Simulation summary

crystal & symmetry & case & theory & result \\
\hline
chalcopyrite copper gallium diselenide & - & (110) slab, 3.9 Å film & DFT (PBEsol) & average nearest-neighbour interatomic distance 2.339 Å; height difference between the highest and lowest nuclei in the film 2.803 Å; shortest nearest-neighbor distance 2.317 Å \\
InGaSe2 & C2/m & sheet, 3 layers & PBE+D3(BJ) & average nearest-neighbour interatomic distance 2.580 Å; separation of the outermost nuclei along the surface normal 12.74 Å; mean interlayer spacing ⟨d⟩ 4.686 Å \\
theta-alumina & No. 12 & (100) slab, 17.0 Å film & DFT (LDA) & average nearest-neighbour interatomic distance 1.778 Å; height difference between the highest and lowest nuclei in the film 15.22 Å; shortest nearest-neighbor distance 1.741 Å \\
YbTe & - & (001) film, about 12 Å thick, with Pb for the outermost Yb & DFT (PBEsol) & average nearest-neighbour interatomic distance 3.075 Å; separation of the outermost nuclei along the surface normal 9.593 Å; separation between a replacement atom and the closest atom in the rest of the thin film 3.075 Å \\
orthorhombic ordered NaAuTe$_{0.5}$Se$_{0.5}$ & No. 38 & (010) slab, 4.7 Å film & DFT (PBE) & average nearest-neighbour interatomic distance 2.677 Å; height difference between the highest and lowest nuclei in the film 3.481 Å; shortest nearest-neighbor distance 2.449 Å \\
trigonal ordered In$_{0.5}$Ga$_{0.5}$As$_{0.5}$Sb$_{0.5}$ & No. 156 & (11$\bar{2}$0) slab, 4.3 Å film & DFT (PBEsol) & average nearest-neighbour interatomic distance 2.499 Å; height difference between the highest and lowest nuclei in the film 2.752 Å; shortest nearest-neighbor distance 2.408 Å \\
trigonal ordered PbS$_{0.5}$Te$_{0.5}$ & No. 156 & (11$\bar{2}$0) slab, 8.6 Å film & DFT (PBEsol) & average nearest-neighbour interatomic distance 2.833 Å; height difference between the highest and lowest nuclei in the film 6.712 Å; shortest nearest-neighbor distance 2.732 Å \\
In3Ga2AsSb4 & R3m & (11-20) surface, 6.8 Å film & DFT (PBE) & average nearest-neighbour interatomic distance 2.699 Å; height difference between the highest and lowest nuclei in the film 5.310 Å; shortest nearest-neighbor distance 2.453 Å \\
tetragonal tungsten trioxide & No. 130 & (100) slab, 7.9 Å film & DFT (PBEsol) & average nearest-neighbour interatomic distance 1.784 Å; height difference between the highest and lowest nuclei in the film 7.993 Å; shortest nearest-neighbor distance 1.713 Å \\
trigonal NiCoRu & No. 156 & (11$\bar{2}$0) slab, 5.1 Å film & DFT (PBEsol) & average nearest-neighbour interatomic distance 2.378 Å; height difference between the highest and lowest nuclei in the film 3.650 Å; shortest nearest-neighbor distance 2.341 Å \\
MnP-type NiSi & Pnma & (001) surface, 11.3 Å film & DFT (PBE) & average nearest-neighbour interatomic distance 2.284 Å; height difference between the highest and lowest nuclei in the film 9.934 Å; shortest nearest-neighbor distance 2.259 Å \\
hexagonal bismuth telluroiodide & No. 186 & two-dimensional (2D) nanosheet, 2 layers & r2SCAN+D3(BJ) & average nearest-neighbour interatomic distance 3.118 Å; separation of the outermost nuclei along the surface normal 10.86 Å; mean interlayer spacing ⟨d⟩ 7.074 Å \\